Simulation summary

Crystal, Symmetry, Case, Functional, Remark, Result
cubic GaP, -, "v_Ga-Si_Ga complex, charge +1, spin 3/2, about Cs symmetry, nucleus: P with 4 Ga at 2.36 to 2.37 Å, 6.7 Å from the atom with the most spin, mean of 2 alike", HSE06, the ground state is unsure; the isotropic part lacks core polarization, "A_iso(³¹P) 13.2 MHz; anisotropic part of the ³¹P hyperfine tensor, (A∥ − a_iso)/2 6.21 MHz"
silver at the Σ7 (321)[-111] symmetric tilt grain boundary in fcc rhodium, -, one impurity atom per 0.81 nm², RPBE, only its sign in r2SCAN was checked against measurements, "Rice-Wang ΔW_sep per solute, most favorable free-surface site on either side of the fracture (< 0 embrittling) -1.38 eV"
a parallel bilayer of GaSe-type AlSe on GaSe in AbbA CaaC stacking, -, "sites lettered from the bottom, anions in capitals, strained to a common lattice", optB86b-vdW, not checked against measurements, electrostatic potential offset between vacuum plateaus (top minus bottom) 48.6 mV; wavenumber of the rigid-layer shear mode 14.3 cm⁻¹; rigid-layer LBM frequency 27.4 cm⁻¹
B4 ZnO, -, "v_Zn-N_O complex, total spin moment of 1 μB in the 0 charge state and 2 μB in the -1 charge state, with a metastable structure in the 0 charge state", DD-r2SCAN + one-dimensional multiphonon theory with HSE06 coupling, "one charge is never the lowest (negative U); may be a broken-symmetry spin state; the carrier changes its orbital on the way; from an extrapolated curve; near or past the s-wave limit, so it only shows fast capture; such values missed their lab check badly, and real capture can be far faster", σp(T = 300 K) for direct multiphonon capture of a hole at a defect of charge -1 1.8e-13 cm²
the reaction AlCl3F* → AlCl2F* + Cl* on Al/Ru-terminated RuAl(110), -, -, r2SCAN+rVV10//rev-vdW-DF2, this method puts whole depositions too far uphill; the slab's lower magnetic state isn't used, reaction energy at infinite separation of the adsorbed species -0.52 eV
o-HfO2, Pca21, "Mg_Hf-La_Hf complex, ground-state configuration in each charge state", r²SCAN, not checked against measurements, "lowest diagonal component of the elastic dipole tensor in its principal axes, for charge state -1 and a Fermi level at the valence band edge (positive if it swells the crystal) 9.5 eV; elastic dipole P_mid (intermediate eigenvalue, positive for outward expansion of the crystal), charge -1, EF = VBM 17.9 eV; largest eigenvalue of the defect force-dipole tensor at charge -1, with the Fermi level at the valence band edge (positive when the defect expands the lattice) 21.9 eV"
"Hf-doped layered hexagonal Al0.75Sc0.25N with charge-compensating cation vacancies (Hf on 6.25%, vacancies on 2.08% of cation sites), layers held flat", -, "εxx = εyy = +1% referred to the wurtzite phase's (0001) plane, one SQS realization, Al32Sc12Hf3N48", r2SCAN+rVV10, not checked against measurements, cell length a 3.306 angstrom; unit-cell parameter c 4.447 angstrom
cubic BN, -, "point defect Ni_B, net magnetization 2 μB (q = -1), 1 μB (q = -2)", HSE06, "such barriers missed their lab check, and real ones can be far lower", "classical e⁻ capture barrier (CCD curve crossing, q_initial = -1) 0.03 eV; nonradiative electron capture barrier in the Marcus approximation, charge state -1 before capture 0.03 eV"